Computed values

Q: What does HSE give for Zn at the Si position (Zn_Si) in α-quartz silicon(IV) oxide in P3₂21, no. 154 (spin magnetic moments of 2 and 1 μB in charge states +2 and +1, respectively) (remark: it has rearranged away from the named sites; the same atoms are lower as another defect; the spin is unsure)?
A: The transition level above valence band (+2/+1) is 0.16 eV and the transition level below conduction band (+2/+1) is 7.66 eV.

Task: estimate the DD-r²SCAN result for Ag on Ti's site in rutile TiO2 in P42/mnm (net spin 1 μB at charge 0 and 0 μB at charge -1, in a metastable form at charge 0) (remark: the spin is unsure; depends on the cell's size).
Answer: transition level above valence band (0/-1) 0.88 eV and transition level below conduction band (0/-1) 2.60 eV

Q: What does rev-vdW-DF2 give for a vacancy of Se beside a vacancy of Se across the layer in free-standing monolayer SnSe (puckered) (remark: one charge is never the lowest in HSE06 (negative U); an unsure charge correction; such values missed their lab check)?
A: The transition level above valence band (+2/+1) is 0.27 eV, the transition level below conduction band (+2/+1) is 0.74 eV and the transition level relative to the vacuum level (+2/+1) is -4.26 eV.

Task: estimate the HSEsol result for Zn on Al's site next to interstitial H in wurtzite AlN in P63mc (in its lowest form at each charge) (remark: the pair may not be bound; not checked against measurements).
Answer: transition level above valence band (0/-2) 4.07 eV, pressure coefficient of the transition level's height above the valence band (0/-2) 0 meV/GPa and pressure coefficient of the transition level's depth below the conduction band (0/-2) 42 meV/GPa

Task: estimate the r²SCAN with HSE06 band edges + a hydrogenic model with r²SCAN's band mass result for Ge on Zn's site in Zn2SnO4 in P4122 (on the 4a site with 6 O neighbours at a mean 2.13 Å) (remark: a lower state may be missing; the host's gap may be too narrow).
Answer: transition level above valence band (+2/+1) 3.16 eV, transition level below conduction band (+2/+1) 0.11 eV, transition level above valence band (+1/0) 3.24 eV and transition level below conduction band (+1/0) 0.03 eV

Q: What does DD-PBE0 on r²SCAN geometries give for an additional tin atom in the amorphous Si₃N₄ matrix (cell average, taking the minimum-energy configuration from each cell) (remark: not checked against measurements; a learned potential made the glass; the guest binds to a flaw of the glass in some cells; a charge between them is left out, as it didn't stay on the guest)?
A: The transition level above valence band (+2/0) is 2.37 eV.

Task: estimate the r²SCAN+rVV10 with HSE06 band edges + a hydrogenic model with r²SCAN's band mass result for Cu at an interstitial site (Cuᵢ) in rhombohedral dibismuth tritelluride in R3̄m, no. 166 (remark: a lower state may be missing; spin-orbit coupling matters here, and is left out; less sure for a partly filled d or f shell; this method missed its lab check).
Answer: transition level above valence band (+1/0) 0.84 eV and transition level below conduction band (+1/0) 0.00 eV

Q: What does r²SCAN give for a vacancy of Zr in HfZrO4 in Pc (net spin 0 μB at charge -2 and 1 μB at charge -3, in a metastable form at charge -2) (remark: one charge is never the lowest (negative U); this method missed its lab check)?
A: The transition level above valence band (-2/-3) is 0.74 eV and the transition level below conduction band (-2/-3) is 3.72 eV.

Task: estimate the r²SCAN with HSE06 band edges result for W at an interstitial site (Wᵢ) in cubic perovskite strontium titanium trioxide (remark: a lower state may be missing; spin-orbit coupling matters here, and is left out; less sure for a partly filled d or f shell; the host's gap is unsure).
Answer: transition level above valence band (+5/+4) 2.71 eV, transition level below conduction band (+5/+4) 0.62 eV, transition level above valence band (+4/+1) 2.88 eV, transition level below conduction band (+4/+1) 0.45 eV, transition level above valence band (+1/0) 3.05 eV and transition level below conduction band (+1/0) 0.28 eV

Q: What does PBEsol on r²SCAN geometries give for an extra Y atom in amorphous Si3N4 (mean over cells' lowest sites) (remark: not checked against measurements; a learned potential made the glass; the guest binds to a flaw of the glass in some cells)?
A: The transition level above valence band (+3/+1) is 0.66 eV.

Q: What does r²SCAN with HSE06 band edges + a hydrogenic model with r²SCAN's band mass give for C on As's site in cubic BAs in F-43m (remark: this method missed its lab check)?
A: The transition level above valence band (0/-1) is 0.07 eV and the transition level below conduction band (0/-1) is 1.76 eV.

Q: What does dielectric-dependent range-separated hybrid r²SCAN give for a vacancy of As beside a vacancy of As in free-standing monolayer arsenene (buckled honeycomb) (remark: such values missed their lab check)?
A: The transition level above valence band (-1/-2) is 3.19 eV, the transition level below conduction band (-1/-2) is -0.11 eV and the transition level relative to the vacuum level (-1/-2) is -3.10 eV.

Q: What does HSE give for Ge on Ga's site next to O on N's site in wurtzite GaN in P63mc (in its lowest form at each charge) (remark: the pair may not be bound; its two charges lie on unlike sites or axes; not checked against measurements)?
A: The transition level above valence band (+2/0) is 2.63 eV, the pressure coefficient of the transition level's height above the valence band (+2/0) is 10 meV/GPa and the pressure coefficient of the transition level's depth below the conduction band (+2/0) is 28 meV/GPa.

Q: What does r²SCAN with HSE06 band edges give for B at the Zr position (B_Zr) in polar orthorhombic zirconium(IV) oxide (remark: the host's gap may be too narrow; the carriers probably lie mostly on the host's atoms; this method missed its lab check)?
A: The transition level above valence band (+2/+1) is 0.83 eV, the transition level below conduction band (+2/+1) is 4.67 eV, the transition level above valence band (+1/-1) is 1.16 eV and the transition level below conduction band (+1/-1) is 4.33 eV.

Task: estimate the HSE result for tin vacancy in free-standing single-layer 1T-SnS₂ (remark: the same atoms are lower as another defect; a charge is only barely stable; such values missed their lab check).
Answer: transition level above valence band (0/-1) 2.41 eV, transition level below conduction band (0/-1) 0.11 eV and transition level relative to the vacuum level (0/-1) -5.03 eV

Q: What does DD-r²SCAN give for the Cl–Li complex (Cl_O–Li_Ga) in beta-gallium sesquioxide in C2/m, no. 12 (ground-state configuration in each charge state) (remark: not checked against measurements)?
A: The transition level above valence band (0/-1) is 2.09 eV, the pressure coefficient of the transition level's height above the valence band (0/-1) is -8 meV/GPa and the pressure coefficient of the transition level's depth below the conduction band (0/-1) is 53 meV/GPa.

Task: estimate the HSE result for Cr at the Ga position (Cr_Ga) in CuAu-ordered Ga₀.₅Al₀.₅As (ordered phase of the alloy) (remark: less sure for a partly filled d or f shell; this method missed its lab check).
Answer: transition level above valence band (+1/0) 0.18 eV, transition level below conduction band (+1/0) 1.66 eV, transition level above valence band (0/-1) 0.80 eV and transition level below conduction band (0/-1) 1.05 eV

Task: estimate the HISS result for Ti at an interstitial site (Tiᵢ) in beta-trisilicon tetranitride (overall spin moment 2 μB when the defect charge is 0, 1 μB when it is -1, metastable arrangement when it is 0) (remark: one charge is never the lowest (negative U); this method missed its lab check).
Answer: transition level above valence band (0/-1) 4.41 eV and transition level below conduction band (0/-1) 2.21 eV

Q: What does HSE give for nitrogen interstitial embedded in the layer of an unsupported 2H-WS₂ monolayer (remark: the same atoms are lower as another defect; a charge is only barely stable; such values missed their lab check)?
A: The transition level above valence band (+1/0) is 0.04 eV, the transition level below conduction band (+1/0) is 2.32 eV and the transition level relative to the vacuum level (+1/0) is -6.07 eV.

Task: estimate the DD-RSH-CAM result for Cl at an interstitial site (Clᵢ) in gallium monophosphide (GaP) (remark: a lower state may be missing; this method missed its lab check).
Answer: transition level above valence band (+1/-1) 1.64 eV and transition level below conduction band (+1/-1) 0.68 eV

Task: estimate the HSE result for N at the O position (N_O) in m-hafnium(IV) oxide (ground-state configuration in each charge state) (remark: not checked against measurements).
Answer: transition level above valence band (+4/+2) 1.29 eV

Task: estimate the DD-r²SCAN result for Ca at an interstitial site (Caᵢ) in elemental silicon (Si) (ground-state configuration in each charge state).
Answer: transition level above valence band (+2/+1) 0.82 eV, pressure coefficient of the transition level's height above the valence band (+2/+1) -17 meV/GPa and pressure coefficient of the transition level's depth below the conduction band (+2/+1) 0 meV/GPa

Q: What does r²SCAN give for a Ge vacancy (Vac_Ge) in germanium (Ge) (spin magnetic moments of 2 and 1 μB in charge states -2 and -3, respectively) (remark: the spin is unsure; one charge would lose its carrier to a band; depends on the cell's size; this method missed its lab check)?
A: The transition level above valence band (-2/-3) is 0.48 eV and the transition level below conduction band (-2/-3) is -0.03 eV.

Q: What does DD-RSH-CAM give for Mo at the Li position (Mo_Li) in ferroelectric lithium metatantalate (remark: less sure for a partly filled d or f shell; an unsure finite-size correction)?
A: The transition level above valence band (+5/+4) is 2.79 eV and the transition level below conduction band (+5/+4) is 3.83 eV.

Q: What does DD-r²SCAN give for the B–vacancy complex (B_Ga–Vac_As) in gallium monoarsenide (GaAs) (ground-state configuration in each charge state)?
A: The transition level above valence band (+3/+1) is 0.07 eV, the pressure coefficient of the transition level's height above the valence band (+3/+1) is -96 meV/GPa and the pressure coefficient of the transition level's depth below the conduction band (+3/+1) is 210 meV/GPa.

Q: What does r²SCAN+rVV10 give for Ti on W's site beside an adatom of H in free-standing monolayer 2H-WSe2 (remark: depends on the cell's size; the same atoms are lower as another defect; such values missed their lab check)?
A: The transition level above valence band (+1/0) is -0.21 eV, the transition level below conduction band (+1/0) is 1.91 eV and the transition level relative to the vacuum level (+1/0) is -5.56 eV.

Task: estimate the HSE result for Se at the Si position (Se_Si) in β-moly disilicide (remark: an unsure finite-size correction; a charge may not be stable; this method missed its lab check).
Answer: transition level above valence band (+2/+1) 0.27 eV, transition level below conduction band (+2/+1) 0.27 eV, transition level above valence band (+1/0) 0.28 eV and transition level below conduction band (+1/0) 0.26 eV

Task: estimate the rev-vdW-DF2 result for the Au adatom on freestanding monolayer 2H-MoS₂ under 2% biaxial tensile strain (remark: such values missed their lab check).
Answer: transition level above valence band (+1/0) 0.27 eV, transition level below conduction band (+1/0) 1.04 eV, transition level relative to the vacuum level (+1/0) -5.78 eV, transition level above valence band (0/-1) 1.46 eV, transition level below conduction band (0/-1) -0.15 eV and transition level relative to the vacuum level (0/-1) -4.59 eV

Task: estimate the r²SCAN with HSE06 band edges result for Mo on Pb's site in Pb2ZrTiO6 in R3m (on the 3a site with 9 O neighbours at a mean 2.77 Å) (remark: a lower state may be missing; less sure for a partly filled d or f shell; the host's gap is unsure).
Answer: transition level above valence band (+1/-1) 3.00 eV, transition level below conduction band (+1/-1) 0.88 eV, transition level above valence band (-1/-2) 3.10 eV and transition level below conduction band (-1/-2) 0.77 eV

Task: estimate the DD-r²SCAN result for Rh at an interstitial site (Rhᵢ) in 4H-carborundum (spin magnetic moments of 1 and 2 μB in charge states +2 and +1, respectively) (remark: the spin is unsure).
Answer: transition level above valence band (+2/+1) 1.18 eV and transition level below conduction band (+2/+1) 2.32 eV

Q: What does rev-vdW-DF2 give for Sn-substitutional Sb in freestanding ML SnO (remark: one charge is never the lowest in HSE06 (negative U); such values missed their lab check)?
A: The transition level above valence band (+1/0) is 2.04 eV, the transition level below conduction band (+1/0) is 1.01 eV, the transition level relative to the vacuum level (+1/0) is -3.54 eV, the transition level above valence band (0/-1) is 2.10 eV, the transition level below conduction band (0/-1) is 0.94 eV and the transition level relative to the vacuum level (0/-1) is -3.48 eV.

Q: What does HSE give for Se replacing one P atom in isolated phosphorene (remark: such values missed their lab check)?
A: The transition level above valence band (+1/0) is 0.37 eV, the transition level below conduction band (+1/0) is 1.23 eV and the transition level relative to the vacuum level (+1/0) is -5.09 eV.